Computed values

Ag2GeO3 [P212121] was studied in r2SCAN (remark: with most of the surface rearranged), where its elongation of the equilibrium shape equals 1.05, its flatness of the equilibrium shape equals 1.39, its share of the equilibrium shape on its main form of face equals 50 %, its mean surface energy of the equilibrium shape equals 0.66 J/m², its formation energy of a 5 nm particle equals -0.898 eV per atom and its sphericity of the equilibrium shape equals 0.89.